First-principles data

Calculations on C7H3ClN2O2 (P-1) (+2.25% biaxial strain in the (001) plane) with HSE06+D3 yield a maximum first-shell bond length around hydrogen of 1.083 Å and a strain component in the direction normal to (001) of -1.653 %.